Computed values

VCo3Ni4 [I4/mmm], (100) surface, 8.6 Å film | r2SCAN (remark: doubtful) | calculated band gap 0.00 eV
orthorhombic ordered Sc4As0.5P0.5Bi3 [Immm] | r2SCAN | average distance between P and its 6 nearest neighbours 2.779 angstrom
tetragonal Ag5Cu4 [I4/mmm] | EAM (force field) | volume 15.1 Å³/atom
TlIn4I5 [Immm], (100) surface, 7.2 Å film | WC | ionisation energy 4.53 eV